Calculated properties

| crystal | symmetry | system | method | remark | result |
|---|---|---|---|---|---|
| gaseous benzotriazole | - | C atom (bonded to N and 2 C; C-N 1.36 Å, C-C 1.39 to 1.41 Å), isolated molecule | r2SCAN on r2SCAN+rVV10 geometries | - | Bader effective charge of carbon in the ground state 0.34 e; Bader charge of C with the core hole (hole charge included) -0.79 e |
| gas-phase dissociative ionization e⁻ + AlMe(SH) → Al(SH) + CH3⁺ + 2 e⁻ | - | - | PBE0-D3(BJ)//ωB97X-D3(BJ) | not checked against measurements | 0 K thermochemical limit for the reaction 11.81 eV |
| clean (010) face of orthorhombic NiSi (Pnma, shortest axis b) | - | F atom (in C4F5; bonded to C; F-C 1.42 Å; one of 4 alike) of reacted hexafluorobutadiene (split into C4F5 (on Ni and Si) and F (on Si)), coverage 0.89 per nm² | RPBE ΔSCF on r2SCAN+rVV10 geometries | not checked against measurements; the thin slab distorts; the surface is metastable, as it has a lower form; other products may be lower | chemical shift ΔE$_{b}$ of the F 1s photoelectron line against C$_{4}$F$_{6}$ vapour (F on C, 1.31 Å from its non-hydrogen neighbour) once the substrate's work function before adsorption is added -4.33 eV |
| the aqueous cleavage of the Ga-N bond of Ga(OH)2(H2O)-NHGa(OH)2(H2O) (a cluster model of GaN) by HF2⁻ with NH4⁺ | - | 3 further explicit waters, etchant at 1 mol/L, its parts already together, a path on which the metal first binds the new group | ωB97M-V/C-PCM//B3LYP-D4 | this method missed its lab check; the change with temperature is unreliable; the metal has fewer neighbors than in many solids, so may react far more easily than its film; the metal may hold too few waters; ωB97M-V's barriers on metals are below measured ones; forms with a further bridge, which can be much lower, were left out | log10(k$_{Eyring}$/s⁻¹) per bond at 80 °C with 1 mol/L pre-associated etchant 4.5 |
| ruthenium cluster containing 3 atoms, supported on iridium(111) | - | lowest form found, unreacted with the surface | r2SCAN+rVV10 | this method missed its lab check; its magnetic state differs between methods | E$_{b}$/n relative to isolated adatoms (positive = attractive) 0.42 eV; binding energy of one atom to the rest of the adsorbed cluster, relative to an isolated adatom (positive if bound) 0.95 eV; energy per atom relative to the bulk metal 1.30 eV; per-atom atomisation energy of the adsorbed cluster into gas-phase atoms, leaving the clean slab 5.37 eV |
| InGaZnO$_{4}$ (amorphous, low density, 5.53 g/cm³) | - | Zn atom (bonded to 4 O; to 5 O without the defect; 2.51 Å from the defect) at an O vacancy (charge 0; the missing O was bonded to 2 Ga and 3 Zn; nearest metals Zn at 1.7 Å, Ga at 1.7 Å, Ga at 2.3 Å, Zn at 2.4 Å and Zn at 2.5 Å) | DFT (r2SCAN) | such values missed their lab check; a learned potential made the glass | ⁶⁷Zn quadrupole coupling C_Q (eQV_zz/h) 15.2 MHz; quadrupole asymmetry parameter η 0.56 |
| OH-terminated a-WO$_{3}$ (4.1 OH/nm²) as a model for tungsten native oxide | - | dimethylbis(methylcyclopentadienyl)hafnium adsorbed, 1.46 nm² cell | rev-vdW-DF2//r2SCAN+rVV10 | not checked against measurements; one patch of a glass that a learned potential made | molecular adsorption energy, E(surface + molecule) − E(surface) − E(molecule) -0.87 eV |
| (101)-oriented α-cristobalite SiO$_{2}$ with surface concentrations of 2.4 × 10¹⁴ OSi(CH3)3/cm² and 2.4 × 10¹⁴ OH/cm² | - | C atom (bonded to 3 H and C; one of 2 alike) of intact adsorbed AlMe2(OiPr), coverage 0.61 per nm² | r2SCAN on r2SCAN+rVV10 geometries | one of several forms of this termination | Bader effective charge of carbon in the ground state 0.01 e; Bader charge of C with the core hole (hole charge included) -1.10 e; gain in QTAIM electron population of the adsorbate due to the core hole (exaggerates the charge transfer) 0.07; range of initial-state C 1s core-level shifts among like atoms (max − min) 0.07 eV |
| hydroxylated m-HfO$_{2}$(-111) slab with 2.3 singly coordinated and 2.3 bridge-bonded OH groups per nm² of surface | - | C atom (bonded to 3 C and Ru; one of 2 alike) of intact adsorbed tricarbonyl(2,3-dimethylbutadiene)ruthenium, coverage 0.76 per nm² | r2SCAN+rVV10 | - | smallest bonded C–C distance 1.43 Å; length of the longest carbon–carbon bond 1.50 Å; bonded C–Ru distance 2.22 Å; vertical distance above the highest heavy atom of the adsorbate-free surface 3.2 Å |
| gas-phase dissociative ionization e⁻ + SnCl3(OtBu) → SnCl2(OtBu) + Cl⁺ + 2 e⁻ | - | - | PBE0-D3(BJ)//ωB97X-D3(BJ) | not checked against measurements | 0 K thermochemical limit for the reaction 16.50 eV |
| β-Si$_{3}$N$_{4}$ | - | silicon–nitrogen divacancy (VSi–VN), charge +1, spin 1, on the N site with 3 Si at a mean 1.73 Å, about C1 symmetry, nucleus: Si with 4 N at 1.70 to 1.75 Å, 1.7 Å from the atom with the most spin | PBEsol on HSE06 geometries | the isotropic part lacks core polarization | isotropic hyperfine constant a(²⁹Si) 10.0 MHz; axial spin-dipolar term b of the ²⁹Si A-tensor (A∥ = a$_{iso}$ + 2b) -0.83 MHz |
| W at the Σ9 (114)[1-10] symmetric tilt grain boundary in bcc Mo | - | substituting for Mo, 4.75 solute atoms per nm² | DFT (r2SCAN) | the solute's site lies off the boundary plane | shortest tungsten-molybdenum distance 2.69 Å; tungsten solute charge by Bader partitioning -0.13 e; increase in normal expansion over the pure, solute-free grain boundary 0.02 Å |
| Rh | Fm-3m | Zn migration by the vacancy mechanism, path: the lowest for long-range travel, on Rh's site, paired with a vacancy of Rh | DFT (PBEsol) | - | E$_{mig}$ 1.82 eV |
| SiH* → H* + Si* on Si-terminated tetragonal MoSi$_{2}$(112) | - | - | RPBE//rev-vdW-DF2 | the surface itself rearranges; the saddle is mainly another motion than the bond's breaking | activation energy from the adsorbed reactant 0.44 eV |
| Co(CH$_{3}$N(CH$_{2}$)CH$_{2}$CH$_{2}$N(CH$_{3}$)CH$_{3}$)Cl$_{2}$/CoSi(100) (Co/Si-terminated) | - | - | rev-vdW-DF2 | - | intra-adsorbate Co–N bond length 2.30 Å; r$_{max}$(C–N), adsorbate-internal bonds 1.51 Å; d(C–C) in the adsorbate 1.52 Å; r$_{max}$(Co–Cl), adsorbate-internal bonds 2.42 Å |
| anatase TiO2 with 1 Ga for Ti and 1 Ta for Ti in 16 formula units | - | lowest arrangement found, stress-free, space group Pmm2, the ideal anatase cell's axes a ≤ b | PBEsol on r2SCAN+rVV10 geometries | not checked against measurements | avg. Ta Born effective charge (BEC, aa component) 7.33 e; average Ta Born charge Z* parallel to b 6.14 e; ⟨Z*$_{cc}$⟩ of Ta 6.86 e; avg. O Born effective charge (BEC, aa component) -3.17 e; average O Born charge Z* parallel to b -3.15 e; ⟨Z*$_{cc}$⟩ of O -2.78 e |